Calculated properties

At the r2SCAN+rVV10 on r2SCAN geometries level, decohesion at a (100) layer of tungsten atoms substituting for molybdenum in Mo (Im3̄m, no. 229) (2.52 W per nm² or 1 per 4 primitive cells of the plane, neutral cell, cut between atomic planes 1.58 Å apart) (remark: the same calculation in r2SCAN missed its lab check; r2SCAN probably overstates the clean faces' magnetism) shows a change in relaxed work of separation per W atom (bulk-to-surface segregation energy, negative if embrittling) of 0.47 eV and a relative change in relaxed work of separation with respect to the pure crystal of 2.5 %.